## 2-atom Sb cluster on the Cu(111) surface, lowest form found, unreacted with the surface
r2SCAN+rVV10 results
remark: this method missed its lab check
island binding energy per atom with respect to well-separated adatoms (> 0 if bound): 0.15 eV
E$_{detach}$ (one atom to an isolated adatom): 0.30 eV
binding energy per atom relative to free atoms (positive = bound): 3.45 eV

## a-HfO$_2$ slab with 6.7 surface OH per nm², reaction Hf(NEtMe)4 → HfC12H32N4(H)* (in which the surface's O-H bond parts, with what it took from the surface in brackets; Hf(NEtMe)4 = tetrakis(ethylmethylamido)hafnium) at a full inhibitor layer of bis(dimethylamino)dimethylsilane (bound by SiMe2(NMe2)2 + H* → SiC4H12N* + C2H7N; 1.7 per nm²), 1.19 nm² cell
ωB97M-V//r2SCAN+rVV10 results
remark: not checked against measurements; a product has no bond to the surface, and might desorb; one patch of a glass that a learned potential made
ΔE$_r$ for forming the adsorbed products from the non-interacting reactants: -0.98 eV

## CoF$_2$ → CoF + F (gas phase)
ωB97M-V//ωB97X-D3(BJ) results
remark: not checked against measurements; a ground state's spin is unsure; spin-contaminated
bond strength (BDE, 0 K): 5.25 eV

## H interstitial in a metal–insulator–metal stack of amorphous Al$_2$O$_3$ with Pt(111) electrodes, 8.7 Å from the electrode's outer plane at interface 1, in the amorphous Al2O3, 9.9×10¹³ per cm²
HSE06 results
remark: one site in one model; run without spin
charge state at the electrode Fermi level: 1 e
number of electrons donated to the metal gate by the defect, Bader partitioning: 0.54
d$_{min}$ of the H atom (bond to O): 0.980 Å
Bader effective charge of the H atom (negative = electrons gained): 0.64 e

## initially clean Si(100)-p(2×2) with buckled dimers after adsorption of 1.7 HF molecules per nm², 1.18 nm² cell
HSE06//r2SCAN+rVV10 results
remark: r2SCAN+rVV10 missed its lab check on level shifts
valence band edge of the slab, referenced to the vacuum level: -5.73 eV
lowest unoccupied state of the slab, referenced to the vacuum level: -4.64 eV

## h-BN-like Al$_{0.83}$Sc$_{0.17}$N with 8.33% Ga substitution on the cation sublattice, layers constrained to be planar, stress-free, one quasi-random Al36Sc8Ga4N48 cell
r2SCAN results
remark: not checked against measurements
energy difference from the wurtzite phase, E − E$_{wurtzite}$: 182.5 meV per formula unit

## substitutional N on the O site in amorphous In-Ga-O (In:Ga = 2:1), at an O site originally bonded to Ga at 1.86 Å, Ga at 1.94 Å, In at 2.26 Å
r2SCAN results
remark: a learned potential made the glass; not checked against measurements, and a related check on crystals missed; a single hole may be bound too weakly; one site in one model
effective correlation energy U_eff: -0.47 eV

## amorphous La$_2$Hf$_2$O$_7$ with one added Cu atom, charge +1, mean over cells
r2SCAN results
remark: a learned potential made the glass
Bader atomic charge of Cu at the TS of the hop: 0.64 e
total magnetization at the diffusion saddle point: 0 μ_B
d$_{NN}$(Cu) at the migration transition state: 1.88 Å
distortion energy of the amorphous matrix at the saddle point for migration: 1.36 eV

## wurtzite InN (P63mc), Sn on In's site, charge +1
r2SCAN results
d(Sn–N) for the 4 closest N atoms: 2.09 Å
k$_{stretch}$(Sn–N) for the 4 nearest N atoms: 9.6 eV/Å²

## SrZn$_2$Ge$_2$ (I4/mmm, tetragonal), r2SCAN structure
LAK + Boltzmann transport with a constant mean free path results
remark: the same calculation in r2SCAN missed its lab check
Hall carrier concentration n$_H$ at 295 K (from the magnitude of the mean R$_H$): 2.14 ×10²² cm⁻³
carrier Hall mobility normalised to a mean free path of 1 nm at 295 K: 0.901 cm²/Vs

## clean (0001) facet of Ru, H2 adsorbed on a full inhibitor layer of hexafluoroacetylacetone (enol) (bound by Hhfac → C5HO2F6* + ½ H2; 2.5 per nm²), 1.57 nm² cell, gas at 10 Pa
transition-state theory on r2SCAN+rVV10 results
remark: this method missed its lab check on layers' densities and losses; the adsorbed molecule has a nearly broken bond
log10 of the equilibrium fractional coverage by the intact molecule at 250 °C, ignoring reactions: -7.9

## amorphous phase of In-Ga-Zn-O with 2:1:1 cation stoichiometry, In atom (with a share of the trapped electrons; neighbours O at 2.08, 2.11, 2.21 and 2.27 Å; nearest metal In at 3.03 Å; 2.26 Å from the defect) at an O vacancy holding one H (charge -1; as H on metal; the missing O was bonded to 2 In and 1 Ga; nearest metals In at 1.9 Å, Ga at 2.1 Å, In at 2.3 Å, Zn at 2.7 Å and Zn at 3.2 Å)
r2SCAN results
remark: a learned potential made the glass; it may ionize in a larger cell; metals trap two of the electrons, and in HSE06 such forms are almost never as stable as charge +1
excess s-electron population in the atomic sphere over that of the same atom in the absence of the defect: 0.10